Calculated properties

formula	space group	theory	result
Ca2Pt2InGe3	Cm	r2SCAN	plasma frequency 4.47 eV; rms Fermi velocity 6.55 ×10⁵ m/s; resistivity times mean free path 17.0 ×10⁻¹⁶ Ω m²; lowest plasma frequency 4.11 eV; highest plasma frequency 4.65 eV; resistivity times mean free path along best axis 15.2 ×10⁻¹⁶ Ω m²
C3H4Cl2N4O4	Cc, no. 9	r2SCAN+rVV10	mean Bader basin volume (C) 6.8 Å³; mean Bader basin volume (H) 5.3 Å³; mean Bader basin volume (O) 15.4 Å³; mean Bader basin volume (N) 9.6 Å³; mean Bader basin volume (Cl) 27.1 Å³
C15 Ru2Sm	-	r2SCAN	electrons per atom (filled shells, Sm 5d) 2.2; band centre from the Fermi level (filled shells, Sm 5d) -2.24 eV; electrons per atom (filled shells, Ru 4d) 7.2; band centre from the Fermi level (filled shells, Ru 4d) -2.28 eV
WRuPt4	C2/m	r2SCAN	formation energy -0.19 eV per atom
Zr2HfCa3N6	C2/m, no. 12	r2SCAN	electron density of states mass 0.83 m_e; effective density of conduction states at 300 K 1.9e+19 per cm³; distance to the next conduction band 1.03 eV; hole mass 0.52 m_e; hole density of states mass 0.87 m_e; effective density of valence states at 300 K 2e+19 per cm³
Fe2Cr3Si2	R3m, no. 160	r2SCAN	plasma frequency 2.31 eV; rms Fermi velocity 1.88 ×10⁵ m/s; resistivity times mean free path 21.9 ×10⁻¹⁶ Ω m²; lowest plasma frequency 1.36 eV; highest plasma frequency 2.66 eV; resistivity times mean free path along best axis 16.2 ×10⁻¹⁶ Ω m²
Hg4SiSe6	Cc, no. 9	r2SCAN+rVV10	energy above hull 6 meV/atom; cohesive energy 2.50 eV/atom; density 7.49 g/cm³; formation energy with spin-orbit coupling -0.327 eV/atom
RuTh6Te2	P-62m, no. 189	r2SCAN+rVV10	unscreened plasma energy of free electrons 3.38 eV; least unscreened plasma energy over polarisations 2.77 eV; lowest plasmon 14.56 eV; plasmonic quality −ε1/ε2 at 633 nm 0.74; sunlight absorbed by an opaque piece 32 %; daylight through a 10 nm film 25 %
AlCr2B6	P6/mmm, no. 191	r2SCAN	nearest neighbours (B–B) 1.70 Å; nearest neighbours (Cr–B) 2.31 Å; nearest neighbours (Al–B) 2.32 Å
TcLi4O4	P-1, no. 2	r2SCAN shifted to the HSE06 gap	refractive index at long wavelengths 2.06; electronic permittivity 4.24; refractive index at 589 nm 2.15; birefringence at long wavelengths 0.356; birefringence at 589 nm 0.455; Abbe number 15
LiK3Cs4Br8	R-3m, no. 166	r2SCAN+rVV10	volume 38.6 Å³ per atom
CrYbF5	C2/c, no. 15	r2SCAN+U	net magnetic moment 0.00 μB per atom
Ta2O5	Pmmn, no. 59	r2SCAN	distance to the next valence band 0.00 eV
CmAlH6	R-3m	r2SCAN	electron mass (in the ab plane) 0.33 m_e; electron mass (along c) 2.2 m_e
PtPd5V2	Pbam, no. 55	r2SCAN	sizes of spin moments (with spin-orbit coupling, V) 1.79 μB
SnAu2Ag9	P4/mmm, no. 123	r2SCAN	unscreened plasma energy of free electrons 7.16 eV; least unscreened plasma energy over polarisations 6.77 eV; plasmonic quality −ε1/ε2 at 633 nm 2.5; sunlight absorbed by an opaque piece 16 %; daylight through a 10 nm film 40 %; width of hyperbolic range 0.00 eV
TiCeNa2Se4	P2/m, no. 10	r2SCAN	energy above hull 58 meV/atom; cohesive energy 4.24 eV/atom; density 4.58 g/cm³
Fe3V3C	Fd-3m, no. 227	r2SCAN	shear modulus 111 GPa; Young's modulus 280 GPa; Poisson ratio 0.26; density 6.90 g/cm³; hydrostatic bulk modulus 193 GPa; universal anisotropy index 0.04
Fe2CaI8	C2/m, no. 12	r2SCAN+U+rVV10	field gradient Vzz (Ca) -0.57 ×10²¹ V/m²; field gradient's asymmetry (Ca) 0.79; quadrupole coupling size (Ca) 0.562 MHz; highest NQR line (Ca) 0.112 MHz; field gradient Vzz (Fe) -3.28 ×10²¹ V/m²; field gradient's asymmetry (Fe) 0.34
PdCoV2	P4/mmm, no. 123	r2SCAN+SOC	orbital moments (spins along [1 −1 0], V) -0.003 μB; orbital moments (spins along [1 −1 0], Co) 0.038 μB; orbital moments (spins along [1 −1 0], Pd) 0.007 μB; orbital moments (spins along c, V) -0.010 μB; orbital moments (spins along c, Co) 0.049 μB; orbital moments (spins along c, Pd) 0.002 μB
Ru3W	I4/mmm, no. 139	r2SCAN	states at Fermi level with spin-orbit coupling 0.81 per eV per atom; cohesive energy with spin-orbit coupling 6.44 eV/atom
SnIn2Ni3	P6/mmm, no. 191	r2SCAN	formation energy -0.22 eV per atom
AlLa2SrO	P4/mmm, no. 123	r2SCAN+rVV10	interband ε2 (3 eV) 6.9; interband ε2 (5 eV) 5.0
ZrTeS	Pm, no. 6	r2SCAN+rVV10	interband ε2 (3 eV) 7.8; interband ε2 (5 eV) 8.4
Eu2TeI2	R-3m, no. 166	r2SCAN+rVV10	site moments (Eu) 6.91 μB; site moments (Te) -0.07 μB; site moments (I) -0.04 μB
Sn2Ga	R-3m, no. 166	r2SCAN	states at Fermi level with spin-orbit coupling 0.43 per eV per atom
PbAg2Cs3Br9	P-3m1, no. 164	r2SCAN+rVV10	mean Bader basin volume (Cs) 39.2 Å³; mean Bader basin volume (Ag) 17.4 Å³; mean Bader basin volume (Pb) 21.5 Å³; mean Bader basin volume (Br) 36.5 Å³
LiCr5Se8	Cm	r2SCAN	formation energy -0.89 eV per atom
1T-NbTe2	-	r2SCAN+rVV10	mean Bader basin volume (Nb) 15.5 Å³; mean Bader basin volume (Te) 33.0 Å³
LiB6C	Amm2, no. 38	HSE06	calculated band gap 2.07 eV
C9H14GdN3O10	P-1, no. 2	r2SCAN+rVV10	other spins edge below the valence band top 0.02 eV; other spins edge above the conduction band bottom 0.37 eV
Pd2Sr3RaO4F4	P4mm, no. 99	r2SCAN	plasma frequency 1.81 eV; rms Fermi velocity 2.75 ×10⁵ m/s; resistivity times mean free path 63.3 ×10⁻¹⁶ Ω m²; lowest plasma frequency 0.01 eV; highest plasma frequency 2.22 eV; resistivity times mean free path along best axis 42.2 ×10⁻¹⁶ Ω m²